DFT results

G₀W₀@r2SCAN (with r2SCAN's spin-orbit coupling added) gives NaSbI4 (C2/m) a minimum vertical band gap from one-shot GW with spin-orbit coupling of 2.38 eV and a calculated G0W0+SOC direct–fundamental gap difference of 0.06 eV. G0W0 with spin-orbit coupling predicts that SnSi2O6 (C2/c) has a calculated band gap of 6.7 eV. r2SCAN+rVV10 gives hexagonal close-packed zirconium(11-23) surface an E_vac − E_F of 3.4 eV. As measured, Zr (P63/mmc) has a work function of 3.96 eV (photoelectric). r²SCAN predicts that BaMg2O3 (Immm) (nonmagnetic calculation) has a mean atomic volume of 13 A^3/atom.